Computed values

Task: estimate the PET-MAD-S 1.6+D3(BJ) (machine-learned potential) result for ordered Hf0.5Ti0.5Br0.5Cl3.5 (P1).
Answer: shear modulus (Hill average) 7.13 GPa, Young's modulus (Hill average) 17.90 GPa, highest zone-centre vibration of the computed cell 447.9 cm⁻¹ and energy of mixing from HfTiCl8 and HfTiBr8 in the P2 structure 3.303 meV/atom

Task: estimate the DFT (PBEsol) result for Sr5CaSnGeO2 (Amm2) (remark: doubtful).
Answer: shear modulus (Hill average) 38.90 GPa, Young's modulus (Hill average) 92.90 GPa, Poisson's ratio (Hill average) 0.194, longitudinal speed of sound in a polycrystal 4.685 km/s, transverse speed of sound in a polycrystal 2.886 km/s and elastic Debye temperature 324.5 K